Simulation summary

| Formula | Case | Method | Remark | Result |
|---|---|---|---|---|
| GaN | nitrogen-site arsenic, electrically neutral, 1x10^20 defects/cc | r²SCAN + T-matrix and Boltzmann transport | this method missed its lab check | mean phonon-defect scattering rate from the force-constant change alone (1 THz) 0.031 ns⁻¹; mean phonon-defect scattering rate from the force-constant change alone (1.5 THz) 0.17 ns⁻¹; mean phonon-defect scattering rate from the force-constant change alone (2 THz) 0.66 ns⁻¹; mean phonon-defect scattering rate from the force-constant change alone (3 THz) 6.5 ns⁻¹; mean phonon-defect scattering rate from the force-constant change alone (4 THz) 67 ns⁻¹; mean phonon-defect scattering rate from the force-constant change alone (6 THz) 48 ns⁻¹ |
| single-layer GeSe with the SnS-type structure | biaxial strain: -1%, starting geometry for relaxation: polar | GGA-PBEsol | not checked against measurements | valence band maximum relative to the vacuum above -4.136 eV; conduction band minimum relative to the vacuum above -3.444 eV |
| CCHC on the (111) surface of rhodium precovered with 7.9 oxygen atoms per nm² | supercell area of 1.01 nm² | optB88-vdW//rev-vdW-DF2 | the same calculation in rev-vdW-DF2 missed its lab check on clean surfaces; the layer rearranges into a higher form than its reference, and a lower one may exist; the search may have missed a lower arrangement of the layer | formation energy (against CH4(g) and H2(g)) 5.80 eV; change in adsorption energy from the clean surface (positive if weaker) 1.80 eV |
| pristine m-ZrO2(-111) | ordered monolayer of the thiol C4H10S (R-SH → RS* + H*, R = butyl, H* on a surface anion), 4.51 molecules per square nanometre, with 2 in the computational cell | BEEF-vdW on rev-vdW-DF2 geometries | this kind of calculation missed its lab check; such changes were mostly too negative; protons moved, so the layer isn't quite the equation's product | change in work function on coating (the step in the vacuum level, with no band bending) -0.72 eV |